Crystal, Symmetry, Theory, Shear modulus [GPa], Young's modulus [GPa]
Fe₈O₉(OH)₆, C2/m, r2SCAN+U+rVV10, 56, 142
CaMnBeAs₂, P3m1, r²SCAN, 39, 98
Pb5Ti6SnO18, Pmm2, r2SCAN+rVV10, 48, 121
La₃FeTl, P6₃/mmc, r²SCAN, 16, 43
Be₂TiO₄, C2/c, r²SCAN, 118, 299
Ba4Ag2PbBi2Te6, R-3m, r2SCAN+rVV10, 15, 40
Ir3SbO8, Immm, r²SCAN, 101, 269
Cr₅O₁₂, R3̄, r2SCAN+U, 28, 63
CoNi₂B, Pnma, PBEsol, 93, 250
Cu₅Ti₅Ta₄VO₂₅, P2₁, r²SCAN, 37, 95
Mn₂Ni₂SiSb, I4̄2d, r²SCAN, 56, 144
spinel nickel orthogermanate, -, r²SCAN, 89, 233
Mn3AlC2, P63/mmc, r²SCAN, 118, 289
V₁₀Si₆B, P3̄1m, r²SCAN, 146, 357
CoAlBO₄, Pnma, r2SCAN+U, 109, 276
Na₄PbO₄ (sodium orthoplumbate), Cmcm, r²SCAN, 21, 56
SrPrCuSe₃, Pnma, r2SCAN+rVV10, 28, 71
BaZr(BO3)2, R-3c, r²SCAN, 36, 96
Ti₂C (dititanium carbide), Pn3̄m, r²SCAN, 11, 32
Li₁₁Ni₁₃O₃₂, R32, r²SCAN, 63, 163
triplite-type lithium iron sulfate fluoride, -, r2SCAN+U, 35, 92
YPtAs, P6₃/mmc, r²SCAN, 43, 114
BiInSe₂, C2/m, r2SCAN+rVV10, 12, 33
VBN2, R3m, r²SCAN, 255, 608
NaCdOF, P4/mmm, r2SCAN+rVV10, 45, 116
Na₄Fe₂Mo₃O₁₄, R3m, r2SCAN+U, 29, 76
ScTiSi, I4/mmm, r²SCAN, 60, 150
Sr₃LaMo₃O₁₂, P1̄, r2SCAN+U, 53, 139
Ti5Co8Ir2In5, I4/m, r²SCAN, 86, 218
LiCa₂NiN₂, P4₂/mnm, PBEsol, 42, 109
Ta₃Nb₆Mo, P2₁/m, r²SCAN, 45, 124
ZnMn₃Te₄, P3̄m1, r2SCAN+rVV10, 10, 27